Boltzmann equation in the hybrid HSE06 predicts that MgSnP2 [P-4m2] (temperature: 300) has a mean lattice thermal conductivity at 300 K by the Boltzmann equation in HSE06 of 28.70 W/(m K), a lattice thermal conductivity in its worst direction at 300 K by the Boltzmann equation in HSE06 of 22.25 W/(m K), a ratio of the best direction's lattice thermal conductivity to the worst's at 300 K by the Boltzmann equation in HSE06 of 1.44, a mean width of the phonons, as a share of their frequency, at 300 K by the Boltzmann equation in HSE06 of 0.67 % and a share of the lattice thermal conductivity that is tunnelling between modes at 300 K by the Boltzmann equation in HSE06 of 0.16 %.